First-principles data

At the UppASD on a fit to orders in HSE06 level, AcFeO3 in Pm-3m shows an AFM transition temperature T_N (as used in spin dynamics) of 962 K, a maximum magnon frequency ν_max (T = 300 K) of 22.4 THz and a magnon linewidth at the top of the spin-wave spectrum (300 K) of 1.3 THz. According to UppASD on a fit to orders in HSE06, Fe11O12 in P-1 has an AFM transition temperature T_N (as used in spin dynamics) of 404 K, a maximum magnon frequency ν_max (T = 300 K) of 15.2 THz and a magnon linewidth at the top of the spin-wave spectrum (300 K) of 2.2 THz.